Task: estimate the rev-vdW-DF2 result for CHOH adsorbed on Ru(0001) precovered with 1.9 (EtCp) per nm² (1.59 nm² cell) (remark: an adsorbed state may be short-lived).
Answer: net Bader charge on the adsorbate -0.49 e, work function change on adsorption -0.10 eV and highest harmonic wavenumber of the adsorbate 3474 cm-1